crystal; symmetry; case; method; remark; electron effective mass [electron masses]; lab value
ordered Sr0.75Ca0.25CdO2; Pm; constrained to the Sr3CaZn4O8 lattice; DFT-PBEsol; -; 0.29; -
C3H6N8; P-1; -1% biaxial strain in the (001) plane; HISS; -; 3.54; -
Ag4Cl2IBr; I-4; -; GFN1-xTB (tight binding); -; 0.69; -
Nb2MoO8; Cmm2; -; GLLB-SC; doubtful: the result may have an error that comes from the set-up or the analysis; 1.97; -
cadmium metagermanate (CdGeO3); R-3c; 10 GPa; rSCAN; -; 0.23; -
Na3Ba3As2Bi; P-62m; 4.5 GPa; DFT-r2SCAN; -; 0.29; -
PbZn5S5Se; P3m1; -; DFT-HSE06; -; 1.01; -
Ca4PdS6; R-3c; -; DFT-PBEsol; -; 0.34; -
LaCuF4; P4/mmm; -; DFT-PBEsol; -; 0.58; -
SiH8; I-4m2; 0.5 GPa; HSE06+D3; doubtful; 0.77; -
Sc2O2Se; P-3m1; -; DFT-r2SCAN; -; 0.74; -
CsAuS2; Cmcm; -; TPSS; -; 0.75; -
defect chalcopyrite mercury selenogallate; -; +3% strain applied along the [001] axis; DFT (LDA); -; 0.10; -
Zn3P2O8; P-1; -1.5% strain applied along the [010] axis; N12; -; 0.46; -
zinc-blende gallium mononitride; -; -1.6% strain applied along the [110] axis; DFT-HSE06; -; 0.20; unstrained GaN (zincblende, F-43m): electron mass = 0.15 m_e
silicon(IV) oxide (SiO2); P6_322; -2.4% axial strain along [0001] at fixed cross-section; r2SCAN+D4; -; 0.57; SiO2 (amorphous): electron mass = 0.5 m_e (film, tunnelling effective mass, thermally grown thin oxide, Fowler-Nordheim tunnelling)